DFT results

When the gas-phase reaction ZnMe2(NCMe) → ZnMe2 + MeCN (NCMe: acetonitrile) is calculated with ωB97M-V//PBE0-D3(BJ) (remark: not checked against measurements; a ligand is only loosely held), the bond dissociation energy at 298 K (as an enthalpy) is 13.7 kJ mol⁻¹, the reaction free energy at 298 K and 1 bar is -16 kJ mol⁻¹, the reaction free energy at 500 K and 1 bar is -40 kJ mol⁻¹ and the reaction free energy at 700 K and 1 bar is -64 kJ mol⁻¹.

When the gas-phase reaction AsMe2 → AsMe + Me is calculated with ωB97M-V//PBE0-D3(BJ), the bond dissociation energy at 298 K (as an enthalpy) is 251.8 kJ mol⁻¹, the reaction free energy at 298 K and 1 bar is 210 kJ mol⁻¹, the reaction free energy at 500 K and 1 bar is 180 kJ mol⁻¹ and the reaction free energy at 700 K and 1 bar is 151 kJ mol⁻¹.

When the gas-phase reaction Mn(MeCp)2 → Mn(MeCp) + MeCp is calculated with CCSD(T)//PBE0-D3(BJ) (remark: not checked against measurements; a ground state's spin is unsure), the bond dissociation energy at 298 K (as an enthalpy) is 301.0 kJ mol⁻¹.

When the gas-phase reaction ScCp2(OEt) → ScCp2 + OEt is calculated with PBE0-D3(BJ) (remark: not checked against measurements), the bond dissociation energy at 298 K (as an enthalpy) is 415.8 kJ mol⁻¹ and the molar reaction entropy Δ_rS_m at 298 K and 1 bar is 197 J/(mol K).

When the gas-phase reaction YMeCl2 → YCl2 + Me is calculated with ωB97M(2)//PBE0-D3(BJ) (remark: not checked against measurements), the bond dissociation energy at 298 K (as an enthalpy) is 277.0 kJ mol⁻¹.

When the gas-phase reaction Si(OMe)3(iPr-amd) → Si(OMe)3 + iPr-amd (iPr-amd: N,N'-diisopropylacetamidinato) is calculated with PBE0-D3(BJ) (remark: not checked against measurements), the bond dissociation energy at 298 K (as an enthalpy) is 405.4 kJ mol⁻¹ and the molar reaction entropy Δ_rS_m at 298 K and 1 bar is 234 J/(mol K).

We ran PBE0-D3(BJ) on the gas-phase reaction Zn(NH2)(NMe2) → Zn(NMe2) + NH2 (remark: not checked against measurements) and found that its bond dissociation energy at 298 K (as an enthalpy) is 340.6 kJ mol⁻¹ and its molar reaction entropy Δ_rS_m at 298 K and 1 bar is 153 J/(mol K).

When the gas-phase reaction InH2(NEt2) → InH2 + NEt2 is calculated with r2SCAN-D4//PBE0-D3(BJ) (remark: not checked against measurements), the bond dissociation energy at 298 K (as an enthalpy) is 237.9 kJ mol⁻¹.

When the gas-phase reaction ZrFCl3 → ZrCl3 + F is calculated with PBE0-D3(BJ) (remark: not checked against measurements), the bond dissociation energy at 298 K (as an enthalpy) is 619.1 kJ mol⁻¹ and the molar reaction entropy Δ_rS_m at 298 K and 1 bar is 135 J/(mol K).

We ran ωB97M-V//PBE0-D3(BJ) on the gas-phase reaction Al(guan)3 → Al(guan)2 + guan (guan: N,N'-diisopropyl-2-dimethylamidoguanidinato) (remark: not checked against measurements) and found that its bond dissociation energy at 298 K (as an enthalpy) is 467.3 kJ mol⁻¹, its reaction free energy at 298 K and 1 bar is 387 kJ mol⁻¹, its reaction free energy at 500 K and 1 bar is 334 kJ mol⁻¹ and its reaction free energy at 700 K and 1 bar is 283 kJ mol⁻¹.

When the gas-phase reaction SnH3Me → SnH3 + Me is calculated with CCSD(T)//PBE0-D3(BJ), the bond dissociation energy at 298 K (as an enthalpy) is 288.1 kJ mol⁻¹.

We ran CCSD(T)//PBE0-D3(BJ) on the gas-phase reaction BH2Et → BHEt + H (remark: not checked against measurements) and found that its bond dissociation energy at 298 K (as an enthalpy) is 434.2 kJ mol⁻¹.

We ran ωB97M-V//PBE0-D3(BJ) on the gas-phase reaction Al(CF3)Cl2 → AlCl2 + CF3 (remark: not checked against measurements) and found that its bond dissociation energy at 298 K (as an enthalpy) is 327.9 kJ mol⁻¹, its reaction free energy at 298 K and 1 bar is 280 kJ mol⁻¹, its reaction free energy at 500 K and 1 bar is 246 kJ mol⁻¹ and its reaction free energy at 700 K and 1 bar is 213 kJ mol⁻¹.

When the gas-phase reaction MoF → Mo + F is calculated with r2SCAN-D4//PBE0-D3(BJ), the bond dissociation energy at 298 K (as an enthalpy) is 468.5 kJ mol⁻¹.

We ran ωB97M-V//PBE0-D3(BJ) on the gas-phase reaction W(NH2)5 → W(NH2)4 + NH2 (remark: not checked against measurements; a ground state's spin is unsure) and found that its bond dissociation energy at 298 K (as an enthalpy) is 333.5 kJ mol⁻¹, its reaction free energy at 298 K and 1 bar is 289 kJ mol⁻¹, its reaction free energy at 500 K and 1 bar is 259 kJ mol⁻¹ and its reaction free energy at 700 K and 1 bar is 231 kJ mol⁻¹.

When the gas-phase reaction PCl2(OMe) → PCl2 + OMe is calculated with PBE0-D3(BJ) (remark: not checked against measurements), the bond dissociation energy at 298 K (as an enthalpy) is 341.4 kJ mol⁻¹ and the molar reaction entropy Δ_rS_m at 298 K and 1 bar is 173 J/(mol K).

We ran PBE0-D3(BJ) on the gas-phase reaction VCl3(OEt) → VCl3 + OEt (remark: not checked against measurements) and found that its bond dissociation energy at 298 K (as an enthalpy) is 302.3 kJ mol⁻¹ and its molar reaction entropy Δ_rS_m at 298 K and 1 bar is 184 J/(mol K).

When the gas-phase reaction Ti(CF3)(OMe)3 → Ti(OMe)3 + CF3 is calculated with ωB97M-V//PBE0-D3(BJ), the bond dissociation energy at 298 K (as an enthalpy) is 251.1 kJ mol⁻¹, the reaction free energy at 298 K and 1 bar is 188 kJ mol⁻¹, the reaction free energy at 500 K and 1 bar is 143 kJ mol⁻¹ and the reaction free energy at 700 K and 1 bar is 99 kJ mol⁻¹.

When the gas-phase reaction W(tBu)Cl5 → WCl5 + tBu is calculated with ωB97M-V//PBE0-D3(BJ) (remark: unsure, as CCSD(T) disagrees; spin-orbit coupling is treated only roughly), the bond dissociation energy at 298 K (as an enthalpy) is 43.5 kJ mol⁻¹, the reaction free energy at 298 K and 1 bar is -19 kJ mol⁻¹, the reaction free energy at 500 K and 1 bar is -60 kJ mol⁻¹ and the reaction free energy at 700 K and 1 bar is -100 kJ mol⁻¹.

When the gas-phase reaction AlH2(NHMe) → AlH2 + NHMe is calculated with PBE0-D3(BJ) (remark: not checked against measurements), the bond dissociation energy at 298 K (as an enthalpy) is 404.0 kJ mol⁻¹ and the molar reaction entropy Δ_rS_m at 298 K and 1 bar is 166 J/(mol K).

When the gas-phase reaction Si(NMe2)3(O2CH) → Si(NMe2)3 + O2CH is calculated with ωB97M-V//PBE0-D3(BJ) (remark: not checked against measurements), the bond dissociation energy at 298 K (as an enthalpy) is 542.1 kJ mol⁻¹, the reaction free energy at 298 K and 1 bar is 484 kJ mol⁻¹, the reaction free energy at 500 K and 1 bar is 444 kJ mol⁻¹ and the reaction free energy at 700 K and 1 bar is 404 kJ mol⁻¹.

When the gas-phase reaction GeMe3I → GeMe3 + I is calculated with r2SCAN-D4//PBE0-D3(BJ), the bond dissociation energy at 298 K (as an enthalpy) is 299.1 kJ mol⁻¹.

When the gas-phase reaction AlCl → Al + Cl is calculated with PBE0-D3(BJ) (remark: not checked against measurements), the bond dissociation energy at 298 K (as an enthalpy) is 497.5 kJ mol⁻¹ and the molar reaction entropy Δ_rS_m at 298 K and 1 bar is 102 J/(mol K).

When the gas-phase reaction SiCl(NMe2)3 → SiCl(NMe2)2 + NMe2 is calculated with PBE0-D3(BJ) (remark: not checked against measurements), the bond dissociation energy at 298 K (as an enthalpy) is 387.7 kJ mol⁻¹ and the molar reaction entropy Δ_rS_m at 298 K and 1 bar is 196 J/(mol K).

We ran PBE0-D3(BJ) on the gas-phase reaction Zr(OH)3 → Zr(OH)2 + OH (remark: not checked against measurements; a ground state's spin is unsure) and found that its bond dissociation energy at 298 K (as an enthalpy) is 544.6 kJ mol⁻¹ and its molar reaction entropy Δ_rS_m at 298 K and 1 bar is 121 J/(mol K).

When the gas-phase reaction TiBr(NMe2)3 → Ti(NMe2)3 + Br is calculated with PBE0-D3(BJ), the bond dissociation energy at 298 K (as an enthalpy) is 409.2 kJ mol⁻¹ and the molar reaction entropy Δ_rS_m at 298 K and 1 bar is 142 J/(mol K).

We ran ωB97M-V//PBE0-D3(BJ) on the gas-phase reaction LaCl2Br → LaCl2 + Br (remark: not checked against measurements) and found that its bond dissociation energy at 298 K (as an enthalpy) is 454.3 kJ mol⁻¹, its reaction free energy at 298 K and 1 bar is 418 kJ mol⁻¹, its reaction free energy at 500 K and 1 bar is 392 kJ mol⁻¹ and its reaction free energy at 700 K and 1 bar is 365 kJ mol⁻¹.

When the gas-phase reaction TiCl3(NHtBu) → TiCl3 + NHtBu is calculated with ωB97M-V//PBE0-D3(BJ) (remark: not checked against measurements; unsure, as CCSD(T) disagrees), the bond dissociation energy at 298 K (as an enthalpy) is 304.8 kJ mol⁻¹, the reaction free energy at 298 K and 1 bar is 250 kJ mol⁻¹, the reaction free energy at 500 K and 1 bar is 211 kJ mol⁻¹ and the reaction free energy at 700 K and 1 bar is 173 kJ mol⁻¹.

When the gas-phase reaction TiF4(CO) → TiF4 + CO is calculated with PBE0-D3(BJ) (remark: not checked against measurements), the bond dissociation energy at 298 K (as an enthalpy) is 11.8 kJ mol⁻¹ and the molar reaction entropy Δ_rS_m at 298 K and 1 bar is 117 J/(mol K).

We ran r2SCAN-D4//PBE0-D3(BJ) on the gas-phase reaction TaH4 → TaH3 + H (remark: not checked against measurements; spin-orbit coupling is treated only roughly) and found that its bond dissociation energy at 298 K (as an enthalpy) is 296.0 kJ mol⁻¹.

We ran r2SCAN-D4//PBE0-D3(BJ) on the gas-phase reaction Ni(allyl)2 → Ni(allyl) + allyl (remark: not checked against measurements) and found that its bond dissociation energy at 298 K (as an enthalpy) is 353.6 kJ mol⁻¹.

When the gas-phase reaction Ti(NMe2)3(OH) → Ti(NMe2)2(OH) + NMe2 is calculated with CCSD(T)//PBE0-D3(BJ) (remark: not checked against measurements), the bond dissociation energy at 298 K (as an enthalpy) is 339.8 kJ mol⁻¹.